CsTi3O6 [No. 12] / r2SCAN / crystal density 4.20 g/cc / energy relative to the most stable decomposition products -15 meV atom⁻¹ / E_coh 6.31 eV atom⁻¹ / N(EF) 0.36 per eV per atom
Mn3Pd6Sn [C2/m] / r2SCAN / crystal density 9.99 g/cc / energy relative to the most stable decomposition products 17 meV atom⁻¹ / E_coh 4.27 eV atom⁻¹ / N(EF) 0.21 per eV per atom
BaPtZn [P213] / r2SCAN / crystal density 8.17 g/cc / energy relative to the most stable decomposition products 27 meV atom⁻¹ / E_coh 3.77 eV atom⁻¹ / N(EF) 0.46 per eV per atom
WO3 [No. 183] / r2SCAN+U / crystal density 6.34 g/cc / energy relative to the most stable decomposition products 18 meV atom⁻¹; vs expt.: WO3 (P21/c): density 7.16 g/cm³ (specific gravity)
MgZr8Al2Pb3SnN4 [Pm] / r2SCAN / crystal density 7.34 g/cc / E_coh 5.47 eV atom⁻¹ / N(EF) 0.318 per eV per atom
Na2ScInS4 [No. 166] / r2SCAN+rVV10 / crystal density 3.43 g/cc / energy relative to the most stable decomposition products 1 meV atom⁻¹ / E_coh 4.26 eV atom⁻¹
Zr2WRu5B2 [No. 127] / r2SCAN / crystal density 10.89 g/cc / E_coh 6.94 eV atom⁻¹ / N(EF) 0.218 per eV per atom
Ba3V6O17(O2) [No. 1] / r2SCAN / crystal density 3.95 g/cc / energy relative to the most stable decomposition products 39 meV atom⁻¹ / E_coh 5.85 eV atom⁻¹
CdSb2O6 [No. 136] / r2SCAN / crystal density 6.80 g/cc / energy relative to the most stable decomposition products 48 meV atom⁻¹ / E_coh 4.07 eV atom⁻¹
Ta13Fe2 [Pnnm] / r2SCAN / crystal density 15.68 g/cc / energy relative to the most stable decomposition products 42 meV atom⁻¹ / E_coh 7.51 eV atom⁻¹ / N(EF) 0.73 per eV per atom
Hg2ZnGeTe4 [No. 121] / r2SCAN+rVV10 / crystal density 6.46 g/cc / energy relative to the most stable decomposition products 121 meV atom⁻¹ / E_coh 2.25 eV atom⁻¹
In3Mo2S7 [No. 174] / optB86b-vdW / crystal density 4.65 g/cc / energy relative to the most stable decomposition products 39 meV atom⁻¹
Cu3ZnTi24Se48Br [No. 6] / r2SCAN+rVV10 / crystal density 4.79 g/cc / energy relative to the most stable decomposition products 30 meV atom⁻¹ / E_coh 4.63 eV atom⁻¹ / N(EF) 0.36 per eV per atom
Ag2MoO4 [No. 70] / r2SCAN+rVV10 / crystal density 6.00 g/cc / energy relative to the most stable decomposition products 26 meV atom⁻¹ / E_coh 4.69 eV atom⁻¹; vs expt.: Ag2MoO4 (spinel (H1_1), Fd-3m): density 6.179 g/cm³
FeIrSn [F-43m] / r2SCAN / crystal density 10.97 g/cc / energy relative to the most stable decomposition products 112 meV atom⁻¹ / E_coh 5.14 eV atom⁻¹ / N(EF) 0.24 per eV per atom
Sc2Ta2W3Re2 [P-3m1] / r2SCAN+rVV10 / crystal density 15.09 g/cc / energy relative to the most stable decomposition products 244 meV atom⁻¹ / E_coh 7.35 eV atom⁻¹ / N(EF) 0.68 per eV per atom
Ga5SbAs4 [I-4] / r2SCAN / crystal density 5.36 g/cc / energy relative to the most stable decomposition products 13 meV atom⁻¹ / E_coh 3.22 eV atom⁻¹
TiMoC2 [P-6m2] / r2SCAN / crystal density 6.85 g/cc / E_coh 6.82 eV atom⁻¹ / N(EF) 0.159 per eV per atom
Zr5In4C4 [No. 164] / r2SCAN / crystal density 6.86 g/cc / energy relative to the most stable decomposition products 27 meV atom⁻¹ / E_coh 5.98 eV atom⁻¹ / N(EF) 0.23 per eV per atom
Ru8H [No. 2] / r2SCAN / crystal density 12.02 g/cc / energy relative to the most stable decomposition products 66 meV atom⁻¹ / E_coh 5.78 eV atom⁻¹ / N(EF) 0.79 per eV per atom
InTa4S8 [No. 160] / r2SCAN / crystal density 6.97 g/cc / energy relative to the most stable decomposition products 31 meV atom⁻¹ / E_coh 5.55 eV atom⁻¹
ordered Hg0.5Zn0.5Se [No. 122] / r2SCAN+rVV10 / crystal density 6.92 g/cc / energy relative to the most stable decomposition products 17 meV atom⁻¹ / E_coh 2.48 eV atom⁻¹
RhSn [P213] / r2SCAN / crystal density 10.73 g/cc / energy relative to the most stable decomposition products 26 meV atom⁻¹ / E_coh 4.77 eV atom⁻¹ / N(EF) 0.22 per eV per atom
Zr5Pd5Cu2Au8 [P2/c] / r2SCAN / crystal density 13.12 g/cc / energy relative to the most stable decomposition products 32 meV atom⁻¹ / E_coh 4.81 eV atom⁻¹